When the reaction hfac* + CH3OH* → Hhfac* + CH3O* on Ru(0001) (Hhfac: hexafluoroacetylacetone (enol), hfac: hexafluoroacetylacetonate) is calculated with optB88-vdW//rev-vdW-DF2 (remark: not checked against measurements), the Δ_rE for separately adsorbed species is -0.22 eV. When CF adsorbed on bare α-Al2O3(0001) (coverage 0.73 per nm², intact) is calculated with r2SCAN+rVV10 (remark: not checked against measurements; at best metastable, as a reacted form is lower in r2SCAN+rVV10), the E_slab+ads − E_slab − E_ads,free is -1.75 eV. We ran r2SCAN meta-GGA on beryllium-doped wurtzite ZnO (16.7% of cation sites) (cell and ions relaxed to zero stress, one Zn40Be8O48 SQS cell, single ferroelectric domain) (remark: not checked against measurements) and found that its piezoelectric coefficient e33 is 1.14 C m⁻², its piezoelectric coefficient e31 is -0.59 C m⁻², its piezoelectric coefficient e15 is -0.45 C m⁻² and its e31,f is -1.11 C m⁻². We ran rev-vdW-DF2 on r2SCAN+rVV10 geometries on one Xe atom in amorphous organosilicate dielectric (SiCOH) with a CH2 bridge fraction of 0.25 (model composition Si32C16O48H32) (lowest-energy solute site in one amorphous cell, centred 3.44 Å from the nearest atom of the solute-free host, minimum solute–host separation r(Xe–H) = 3.46 Å) (remark: not checked against measurements; the glass is a bond-switching model) and found that its incorporation energy relative to the isolated gas species (negative if bound) is -0.38 eV. When Pt in Fm-3m, no. 225 is calculated with r2SCAN on rescaled PBEsol geometries (remark: not checked against measurements), the bulk ballistic G/A along [011] (T = 300 K) is 2.03 ×10¹⁵ S/m². When an interstitial O2 molecule in amorphous InGaZnO4 of low density (5.24 g/cm³) (mean over sites beside voids) is calculated with HSE06 (relaxed in HSE06) (remark: a learned potential made the glass; not checked against measurements, and a related check on crystals missed), the (0/2−) charge transition level below the CBM is 0.38 eV. We ran B3LYP-D4/C-PCM on the first transition state in the aqueous cleavage of the Si-O bond of Si(OSi(OH)3)(OH)2-OSi(OH)3 (a cluster model of SiO2) by H3PO4 (3 further explicit waters, etchant at 1 mol/L, associative path; at this point: Si-O forms) and found that its Si–O_LG distance (LG: leaving group) is 1.630 Å, its absolute value of the imaginary frequency is 115 cm^-1, its bond-forming Si–O distance is 2.131 Å and its angle between the incoming and leaving groups at the reaction center is 85 degrees. We ran B2GP-PLYP-D3(BJ)//ωB97X-D3(BJ) on the gas-phase dissociative ionization e⁻ + guan → CH3CHNC(N(CH3)2)NCH(CH3)2⁺ + CH3 + 2 e⁻ (parent molecule: the neutral radical of the N,N'-diisopropyl-2-dimethylamidoguanidinato ligand) (remark: not checked against measurements) and found that its minimum energy thermochemically required for the reaction at 0 K is 8.01 eV. When the gas-phase DI process e⁻ + RuH2(PF3)4 → RuH2(PF3)3⁺ + PF3 + 2e⁻ accompanied by isomerization of the fragment ion is calculated with r2SCAN-D4//ωB97X-D3(BJ) (remark: not checked against measurements), the minimum energy thermochemically required for the reaction at 0 K is 10.10 eV. When gaseous TaH2F⁻ (quartet, anion of: fluorodihydridotantalum) is calculated with ωB97X-D3(BJ) (remark: a ground state's spin is unsure), the net atomic charge of tantalum in the Hirshfeld scheme is -0.19 e, the partial charge per H atom (Hirshfeld) is -0.24 e, the net atomic charge of fluorine in the Hirshfeld scheme is -0.32 e, the Hirshfeld spin density on Ta is 2.82, the Hirshfeld spin population on each H atom is 0.07 and the Hirshfeld spin density on F is 0.04. When a free-standing (101) slab of tetragonal (P42/nmc) ZrO2 with 6 cation layers (indexed on a 3.6 × 3.6 × 5.2 Å cell, bare, doped with 1 Al for Zr and 1 interstitial H per 45 Å² cell, dopants in the middle layers) is calculated with r2SCAN+rVV10 (remark: not checked against measurements; the doped film is only metastable; the k-mesh can miss a band edge), the ionisation energy on the higher-vacuum-level side is 7.15 eV, the ionization energy of the surface with the lower vacuum level is 7.03 eV, the depth of the conduction band minimum below the higher of the two surface vacuum levels is 2.91 eV, the E_EA on the low-vacuum-level side of the slab is 2.79 eV and the computed energy band gap (counting any surface states) is 4.24 eV. We ran HSE06 hybrid DFT on N on O's site next to a vacancy of O in monoclinic HfO2 in P21/c (charge 0, spin 1/2, on the O site with 4 Hf at a mean 2.20 Å and the O site with 3 Hf at a mean 2.08 Å, about C1 symmetry, nucleus: Hf with 6 O at 2.03 to 2.23 Å, with the most spin) (remark: hardly checked against measurements for such a metal; the orbital term is left out, and may be large; the isotropic part lacks core polarization) and found that its isotropic component of the ¹⁷⁷Hf hyperfine tensor is 177 MHz and its ¹⁷⁷Hf anisotropic hyperfine parameter b (A∥ = a + 2b) is 13.5 MHz. When the reaction MoCl5 → MoCl4* + Cl* on bare WC(0001), ending in W (in-plane cell area 0.88 nm², pressure of the gas 10 Pa) is calculated with transition-state theory on rev-vdW-DF2//r2SCAN+rVV10 (remark: this method missed its lab check on sticking probabilities; a lower, reacted state exists; an upper limit; no saddle was found; the adsorbed molecule has a nearly broken bond), the common logarithm of the net per-site reaction rate in s⁻¹ at 150 °C, competition from other reactions ignored is 4.2, the common logarithm of the net per-site reaction rate in s⁻¹ at 250 °C, competition from other reactions ignored is 4.1, the common logarithm of the net per-site reaction rate in s⁻¹ at 350 °C, competition from other reactions ignored is 4.1 and the common logarithm of the net per-site reaction rate in s⁻¹ at 450 °C, competition from other reactions ignored is 4.1. When Mg2Au in Pnma, no. 62 (crystal structure from r2SCAN, cell edges b, a, c in order of increasing length) is calculated with r2SCAN with spin–orbit coupling + Boltzmann transport with a constant mean free path (remark: the same calculation in r2SCAN missed its lab check), the apparent Hall density at T = 295 K based on the magnitude of the average R_H is 7.92 ×10²² cm⁻³ and the Hall mobility per nanometre of carrier mean free path (T = 295 K) is 0.688 cm² V⁻¹ s⁻¹. We ran rev-vdW-DF2 on the reaction CH3NH* → CH2NH* + H* on Si-terminated TiSi(210) (axes b < c < a) (remark: not checked against measurements) and found that its Δ_rE for separately adsorbed species is 0.33 eV. We ran DFT (PBEsol) on a single Ti adatom at a close-packed step of Cu(100) and found that its step attachment energy at the ascending step edge, relative to the terrace (negative if bound to the step) is -0.702 eV. When the F–Cl pair (neutral atoms, isolated) (lowest-energy spin-unrestricted solution found) is calculated with scalar-relativistic ωB97M-V (remark: unlike r2SCAN's), the number of spin-up minus spin-down electrons with the atoms 0.15 Å apart is 0.00, the number of spin-up minus spin-down electrons with the atoms 0.2 Å apart is 0.00, the number of spin-up minus spin-down electrons with the atoms 0.25 Å apart is 0.00, the number of spin-up minus spin-down electrons with the atoms 0.3 Å apart is 0.00 and the number of spin-up minus spin-down electrons with the atoms 0.35 Å apart is 0.00. When the reaction O-H* + ZrCp(NMe2)3 → O-Zr(C5H5)(NMe2)2* + HNMe2 (first ligand exchange) on hydroxylated monoclinic ZrO2(001), with 7.5 bridging OH per nm² (1.07 nm² cell) is calculated with transition-state theory on HSE06-D3(BJ)//r2SCAN+rVV10 (remark: r2SCAN+rVV10 missed its lab check on barriers), the log10 k (s⁻¹) for barrier crossing from the adsorbed state, 100 °C is 11.8, the log10 k (s⁻¹) for barrier crossing from the adsorbed state, 200 °C is 12.0, the log10 k (s⁻¹) for barrier crossing from the adsorbed state, 300 °C is 12.1 and the log10 k (s⁻¹) for barrier crossing from the adsorbed state, 400 °C is 12.2. We ran LC-ωPBE-D3(BJ)/SMD//B3LYP-D4 on the aqueous cleavage of the Si-N bond of Si(OSiH3)(NH2)2-NHSiH3 (a cluster model of silicon oxynitride) by HF2⁻ (3 further explicit waters, etchant at 1 mol/L, associative path) (remark: this method missed its lab check) and found that its G_rel of the reactant complex (RC) at 25 °C, with the infinitely separated reactants set to zero is 27.5 kJ/mol, its Gibbs free energy of the first transition state (Si-F bond formation) relative to the separated reactants at 25 °C is 43.3 kJ/mol, its relative free energy ΔG of the adduct IM1 at 25 °C (separated reactants taken as zero) is -30.3 kJ/mol, its free energy of intermediate 2 (an adduct) with respect to the isolated reactants at 25 °C is 51.5 kJ/mol, its relative Gibbs energy of intermediate 3 (adduct, 25 °C, separated reactants = 0) is 10.3 kJ/mol and its ΔG_TS4 relative to the sum of the isolated reactants (Si-N scission, T = 25 °C) is 34.9 kJ/mol. We ran RPBE on rescaled rev-vdW-DF2 geometries on a single Rh_Al defect in the first atomic layer of IrAl(110) (Al/Ir termination) (remark: the same calculation in rev-vdW-DF2 missed its lab check on pure metals) and found that its substitutional energy of Rh at the Al site (μ_Rh and μ_Al from the pure solids) is 2.46 eV and its seg. energy (ref. like site at depth 4.4 Å, negative favors this site) is -0.83 eV. When the gas-phase dissociative ionization e⁻ + BH(OEt) → BH⁺ + OEt + 2 e⁻ is calculated with r2SCAN-D4//ωB97X-D3(BJ) (remark: not checked against measurements; a structure keeps a stray imaginary mode), the minimum energy thermochemically required for the reaction at 0 K is 14.73 eV. We ran ωB97M-V//ωB97X-D3(BJ) on the W(NO)⁻ + CO dissociation channel of gas-phase W(CO)(NO)⁻ (remark: not checked against measurements; spin-contaminated; a ground state's spin is unsure) and found that its dissociation energy (T = 0 K) is 1.44 eV. When the S-Au pair (S(Si)–Au(Si)) in c-Si (charge -1, atom: Au with 3 Si at 2.34 Å and 1 S at 2.73 Å, part of the defect) is calculated with r2SCAN ΔSCF (remark: such values missed their lab check, which had only other elements; the reference defect: the ground state's spin is unsure; one k-point can split like atoms by about 0.3 eV; the frozen core may make Au's shifts too large; less sure, as charge may have moved towards the hole), the ΔE_B(Au 4f) relative to Au_Si (q = -1) is -0.94 eV and the Au 4f XPS shift due to final-state effects (referenced to gold substituting for silicon in the -1 charge state) is 0.15 eV. When *CH2CH → *CH2C + *H on NbSi2(10-12) (Si-terminated) is calculated with harmonic transition-state theory on r2SCAN+rVV10//rev-vdW-DF2 (remark: the same calculation in rev-vdW-DF2 missed its lab check on barriers; the barrier may be far too high, as the path may not begin at the reactant's lowest pose), the log10 of the forward rate constant in s⁻¹ at 200 °C is 4.4, the log10 of the forward rate constant in s⁻¹ at 300 °C is 6.0, the log10 of the forward rate constant in s⁻¹ at 400 °C is 7.0 and the log10(k_rev/s⁻¹) at 300 °C, per site at unit coverages is 5.1.